First-principles data

Ca<sub>2</sub>Pd<sub>3</sub>PtAs<sub>4</sub> (space group P-4m2) was studied in DFT-r2SCAN, where its unscreened Drude ħω_p equals 4.13 eV, its lowest unscreened intraband plasma energy over electric-field directions equals 3.08 eV, its lowest bulk plasmon energy equals 14.80 eV, its quasi-static Q<sub>LSPR</sub> (−ε<sub>1</sub>/ε<sub>2</sub>) at 633 nm equals 0.81, its fraction of incident sunlight absorbed by an opaque specimen equals 39 % and its light transmittance τ<sub>v</sub> of a 10 nm layer equals 48 %.
Within DFT-r2SCAN, Ru<sub>3</sub>Al<sub>2</sub>Sn (space group P4/mmm) is found to have an unscreened Drude ħω_p of 6.50 eV, a lowest unscreened intraband plasma energy over electric-field directions of 6.20 eV, a lowest bulk plasmon energy of 21.51 eV, a fraction of incident sunlight absorbed by an opaque specimen of 43 %, a light transmittance τ<sub>v</sub> of a 10 nm layer of 38 % and a hyperbolic bandwidth of 0.00 eV.
CaRh<sub>2</sub>B<sub>2</sub>N (space group I4/mmm) was studied in DFT-r2SCAN, where its unscreened Drude ħω_p equals 4.82 eV, its lowest unscreened intraband plasma energy over electric-field directions equals 2.94 eV, its lowest bulk plasmon energy equals 14.49 eV, its quasi-static Q<sub>LSPR</sub> (−ε<sub>1</sub>/ε<sub>2</sub>) at 633 nm equals 0.03, its fraction of incident sunlight absorbed by an opaque specimen equals 46 % and its light transmittance τ<sub>v</sub> of a 10 nm layer equals 32 %.
Within DFT-r2SCAN, La<sub>2</sub>Pd<sub>4</sub>AgZn<sub>3</sub> (space group P-4m2) is found to have an unscreened Drude ħω_p of 4.24 eV, a lowest unscreened intraband plasma energy over electric-field directions of 4.15 eV, a lowest bulk plasmon energy of 10.18 eV, a quasi-static Q<sub>LSPR</sub> (−ε<sub>1</sub>/ε<sub>2</sub>) at 633 nm of 0.65, a fraction of incident sunlight absorbed by an opaque specimen of 37 % and a light transmittance τ<sub>v</sub> of a 10 nm layer of 36 %.